Compound; Space group; Case; Functional; Remark; Result
NH2 adsorbed on InP(100)-(2×2), ending in P dimers with one H each; -; coverage 0.72 per nm², intact; r2SCAN+rVV10; "not checked against measurements; a self-trapped state could be lower; the gap nearly closes, so it's sensitive to the cell and method; at best metastable, as a reacted form is lower in r2SCAN+rVV10"; adsorption energy (negative if bound) -1.47 eV
IrO2; P42/mnm; Hf on Ir's site, rich limits set by the pure elements or spontaneous vacancies, ignoring other compounds; r²SCAN; not checked against measurements; "solution energy (Ir-rich, Hf from bulk Hf) -7.37 eV; solution energy (O-rich, Hf from bulk Hf) -10.23 eV"
Cu diffusion along the Σ19 (331)[1-10] symmetric tilt grain boundary in fcc Al; -; -; r²SCAN; this method missed its lab check; segregation energy from its most stable site in bulk Al (negative if bound) -0.34 eV
ferroelectric orthorhombic HfO2; -; Li_Hf; r²SCAN; -; "distance from the Li atom to its nearest neighbour, O (charge +3) 1.96 Å; displacement of the Li atom from the lattice site (charge +3) 0.59 Å"
one oxygen atom introduced into the amorphous Ta39Al14N47 structure; -; averaged over supercells, no ZPE correction; RPBE on rescaled r2SCAN geometries; "not checked against measurements; a lower path may have been missed; an unconverged hop may be higher; for H in metallic glasses such barriers are mostly above the measured ones; a learned potential made the glass"; activation energy of permeation (per atom, from triplet O2 gas) -1.54 eV
shorted capacitor of (0001)-oriented wurtzite-type GaN with (001)-oriented, IrO2-terminated SrIrO3 electrodes; -; 8 cation planes, cubic perovskite SrIrO3 electrodes strained to the film, single domain; PBEsol on r2SCAN+rVV10 geometries; "the same calculation in r2SCAN+rVV10 missed its lab check; an electrode reconstructed; an interface reacted; sensitive to spin; includes any change in the interface's bonding"; change in the electron barrier on polarization switching (pointing away from the electrode minus toward it) 0.17 eV
H at an interstitial site near the interface between (001)-oriented silicon and its SiO2 overlayer in model 2; -; depth 7.0 Å in Si (interface 2), bonded to 2 Si in charge state +1 and to 1 Si in charge state -1; r²SCAN; "one site in one model; shallow levels aren't counted; its depth differs with its charge"; "stable charge with the Fermi level at the VBM of Si 1 e; stable charge with the Fermi level at the CBM of Si -1 e"
zinc-blende GaP; -; Be_Ga, -1 charge state, T_d symmetry; r²SCAN; -; "mean distance from Be to 4 P neighbours (for the defect's Be, 64-site cell, one k-point) 2.217 Å; net spin moment 0 μB"
solid Er(C11H24N3)(C5H5)2 (C11H24N3 has SMILES CC(C)[N-]C(=NC(C)(C)C)NC(C)C); -; molecular crystal, space group Pbca, Z = 8; r2SCAN+rVV10//rev-vdW-DF2; the same calculation in rev-vdW-DF2 missed its lab check on differences between like compounds; "static sublimation energy (no vibrations) 143.1 kJ/mol; sublimation enthalpy at 298 K (estimated as the static energy minus 2RT) 138.2 kJ/mol"
adsorbate-free (0001) surface of the α polymorph of Al2O3; -; "band of the Si-O stretch of O bonded to three Al and Si (mixed with the symmetric Al-O stretch of O bonded to three Al and Si; one mode per cell) at the reacting site after the step SiMe3(NMe2) → SiMe3* + NMe2*, slab model with a cell area of 1.4 nm²"; r2SCAN+rVV10; "such values missed their lab check in r2SCAN+rVV10; other bonds also changed, which the equation doesn't show; the product may have lower forms; less sure, as it couples to atoms that were held"; "harmonic wavenumber 712 cm-1; harmonic wavenumber with D in place of H 706 cm-1"
WSe2 monolayer; -; one impact of a neutral 35 eV Ar atom, normal incidence, aimed at a point 0.1 Å from the middle of the widest gap between the top atoms, trajectory passing 1.81 Å and 1.94 Å from two topmost Se atoms, slab at 0 K; r2SCAN molecular dynamics; "not checked against measurements; one trajectory, not a mean"; "kinetic energy of the transmitted Ar 10.46 eV; share of its energy that the transmitted Ar keeps 29.9 %; exit angle of the transmitted Ar (from the normal) 0 degrees; scattering angle of the transmitted Ar (from its incident direction) 0 degrees"
(110)-oriented silicon with hydrogen surface termination outside the reaction site; -; "band of the wag of GeH2 bonded to Ge and Si (mixed with the bend of SiH bonded to three Si; one mode per cell) at the reacting site after the step Ge2H6(g) → Ge2H5* + H* (at two bonded surface atoms (bare Si and bare Si)), slab model with a cell area of 1.3 nm²"; rev-vdW-DF2; "not checked against measurements; the product may have lower forms"; infrared intensity (per cell, field normal to the surface) 49 km/mol
clean GaSb(110); -; "reaction PH3(g) → PH2* + H* (dissociative adsorption; PH2 goes to the Ga atom and H to the Sb atom) at two bonded surface atoms (bare Ga and bare Sb), 1.58 nm² cell"; r2SCAN+rVV10; not checked against measurements; "adsorption energy before reaction (negative if bound) -0.80 eV; reaction energy (from the separated reactants to the product) -0.05 eV; reaction energy (from the separated reactants to the product, at the best site found) -0.42 eV"
AlN; P63mc, No. 186; (01-12) facet, wurtzite phase, slab thickness 18.3 Å, stepped cut, in-plane cell vectors of 6.21 and 7.96 Å at 67° to each other, N at a depth of 1.39 Å from the outermost atom on one face; r²SCAN; may depend on the slab's thickness; "Bader charge -2.40 e; shortest N-Al distance 1.902 Å"
amorphous Al2O3 on an amorphous In3GaZn2O8 substrate; -; "O atom (bonded to 2 Al at 1.76 to 1.84 Å and 1 Ga at 1.80 Å; 2.8 Å from the defect's centre; 0.2 Å into the amorphous Al2O3 from the interface) at an O vacancy with added F (charge +1; 1.2 Å into the amorphous In3GaZn2O8 from the interface) in a stack"; HSE06 ΔSCF; "atoms' shifts narrowly missed their lab check; one small model of the interface"; core-level O 1s binding-energy shift (relative to the mean line inside the amorphous Al2O3 without the defect) 0.33 eV
amorphous In-Ga-Zn oxide (In:Ga:Zn = 2:1:2); -; "O atom (bonded to 2 In and 2 Zn; 3.09 Å from the defect) at interstitial H (charge -1; as H on metal; nearest metals In at 1.8 Å, In at 2.2 Å, Ga at 2.7 Å, Zn at 2.8 Å and Ga at 2.9 Å)"; r²SCAN; "such values missed their lab check; a learned potential made the glass; usually not the lowest form at this charge"; "quadrupole coupling C_Q of ¹⁷O -1.71 MHz; field-gradient asymmetry η 0.49"
A-La2O3; -; Al_La-Sr_La pair, charge 0, spin 1/2, about C1 symmetry, nucleus: Sr with 6 O at 2.39 to 2.81 Å, part of the defect, 5.46 Å from the atom with the most spin; PBEsol on HSE06 geometries; a lower, rearranged state exists; "quadrupole coupling eQVzz/h of ⁸⁷Sr 83.3 MHz; net spin on the atom (in its Voronoi cell) 0.000 electrons"
O2 on ruthenium(0001) with a Me-amd precoverage of 3.1 per nm²; -; 1.59 nm² cell, Me-amd: N,N'-dimethylacetamidinate; r2SCAN+rVV10//rev-vdW-DF2; the same calculation in rev-vdW-DF2 missed its lab check on clean surfaces; adsorption energy (negative if bound) -2.59 eV
ordered Hf0.5Zr0.5O2; Pc, No. 7; S_O, at an O site coordinated by 1 Hf and 2 Zr (mean distance 2.11 Å), magnetic moment 0 μB in charge state 0 and 1 μB in charge state -1, metastable configuration in charge state 0; r2SCAN + one-dimensional multiphonon theory with HSE06 coupling; "from an extrapolated curve; such values missed their lab check badly, and real capture can be far faster"; direct multiphonon capture cross-section at 300 K (electron capture at charge 0) 6.3e-16 cm²
elementary step Si2H6* → SiH3SiH2* + H* on the Si termination of TaSi2(10-12) at 7.9 nm⁻² Br precoverage; -; periodic surface cell of 1.53 square nanometres; harmonic transition-state theory on rev-vdW-DF2; "this method missed its lab check on clean surfaces' barriers; the surface itself rearranges; an adsorbed state may be short-lived; the layer has a lower arrangement that the search missed; the saddle has no imaginary mode on a rigid slab; the layer rearranges into a higher form than its reference, and a lower one may exist; may include a further rebuilding of the surface; DFT didn't follow the whole path"; log10 of the backward rate constant in s⁻¹ (300 °C, per site at unit coverages) 8.7
beta-Si3N4; P63/m, No. 176; Mg_Si-Mg_Si pair, energetically preferred configuration in each charge state; DD-r2SCAN; not checked against measurements; "lowest principal value of the elastic dipole (positive if it expands the crystal) (charge -2, Fermi level at the valence band top) 16.9 eV; middle principal value of the elastic dipole (positive if it expands the crystal) (charge -2, Fermi level at the valence band top) 24.5 eV; highest principal value of the elastic dipole (positive if it expands the crystal) (charge -2, Fermi level at the valence band top) 34.5 eV"
MgO; Fm-3m, No. 225; Sc_Mg, charge 0, spin 1/2, about D4h symmetry, nucleus: Sc with 6 O at 2.14 to 2.21 Å, part of the defect and with the most spin; PBEsol on HSE06 geometries; not a gapped ground state in this method; net spin on the atom (in its Voronoi cell) 0.403 electrons
bare Cu(111); -; "I atom (bonded to 3 Cu of the surface; one of 3 alike) of reacted GaI3 (split into GaI (on Cu) and 2 × I (on Cu)), coverage 1.14 per nm²"; r2SCAN ΔSCF on r2SCAN+rVV10 geometries; "not checked against measurements; other products may be lower"; "core-level I 3d5/2 binding-energy shift (relative to I bonded to Ga in gaseous GaI3, after adding the adsorbate-free surface's work function) -2.27 eV; initial-state part of the I 3d5/2 shift (relative to I bonded to Ga in gaseous GaI3, after adding the adsorbate-free surface's work function) 0.32 eV; final-state (screening) part of the I 3d5/2 shift (relative to I bonded to Ga in gaseous GaI3, after adding the adsorbate-free surface's work function) -2.59 eV"
H3PO4-mediated Si–N bond cleavage in the Si(NH2)2(OH)-NHSiH3 cluster model of SiN_x in water; -; 1 M etchant, 3 more waters treated explicitly, associative channel; PBE0-D3(BJ)/SMD//B3LYP-D4; "this method missed its lab check; the change with temperature is unreliable; probably overstates the barrier, as another protonated group would leave first; ωB97M-V's Si-N barriers are far below those from measured etch rates"; "log10 of the Eyring rate per bond in s⁻¹ (80 °C, 1 mol/L of etchant) 4.9; log10 of the Eyring rate per bond in s⁻¹ (160 °C, 1 mol/L of etchant) 6.2"